Σ85 (920)[001] symmetric tilt grain boundary in fcc Al
functional: DFT (r2SCAN)
shortest Al–Al interatomic distance: 2.58 Å